Within PBE, Ti3Ru2Al3 (space group Pmm2) (+1.6% uniaxial strain along [100], other dimensions held) is found to have a DOS near EF (about ±0.2 eV) of 0.830 states/eV per atom, a near-EF spin polarization of -4.39 %, a maximum local spin moment of 0.308 μB, an energy relative to the unstrained structure of 2.104 meV atom⁻¹ and a uniaxial normal stress (compression negative) of 3.023 GPa.
CaGaAl2As (space group P3m1, no. 156) (under uniaxial strain of -2% in the [0001] direction) was studied in PET-OMAD-S (machine-learned potential), where its energy relative to the unstrained structure equals 1.615 meV atom⁻¹ and its uniaxial normal stress (compression negative) equals -1.195 GPa.
MoSn2 (space group P6222, no. 180) (+1.6% equibiaxial strain in (0001)) was studied in PBEsol, where its calculated minimum direct band gap equals 0.255 eV.
Cs2Se (space group Fdd2, no. 43) was studied in HSE06@PBE, where its calculated bandgap energy equals 2.69 eV.
In the lab, GaN (F-43m) shows a band gap of 3.3 eV (zincblende, 0 K, direct). zinc-blende GaN was studied in r2SCAN+D4, where its calculated bandgap energy equals 2.24 eV.
HfGeO4 (space group Cmmm, no. 65) was studied in BLYP, where its hole eff. mass (directional harmonic avg.) equals 1.830 mₑ, its Voigt–Reuss–Hill shear modulus equals 107.1 GPa, its VRH Young's modulus equals 271.6 GPa, its isotropic Poisson ratio (VRH) equals 0.268 and its longitudinal wave speed cL in a polycrystal equals 6.716 km/s.
NaH4GaO4 (space group P2/m, no. 10) was studied in PBE+D3, where its electron band mass equals 0.43 mₑ.
Within r²SCAN, PtNi3Si4 (space group Pm, no. 6) (under uniaxial strain of +1.5% in the [010] direction) is found to have a DOS near EF (about ±0.2 eV) of 0.268 states/eV per atom.
fluorite-type CoSi2 (under uniaxial strain of +0.5% in the [111] direction) was studied in GFN1-xTB (tight binding) (remark: without LO-TO splitting), where its highest Γ-point phonon frequency equals 336 cm-1.
Within PBEsol, HfSnO4 (space group R-3m, no. 166) (at 5 GPa) is found to have a change in cell volume of -2.009 %.
Zr3Mo2AlN6 (space group P3m1, no. 156) (under uniaxial strain of -3% in the [0001] direction) was studied in PBE, where its DOS near EF (about ±0.4 eV) equals 0.376 states/eV per atom.
NbMo (space group Pm-3m, no. 221) was studied in PBE, where its B0 equals 219 GPa.